At the HSE06 level, Hf1 O12 Sr4 Ti3 [Cmmm, no. 65] shows a formation energy of -3.30 eV/atom.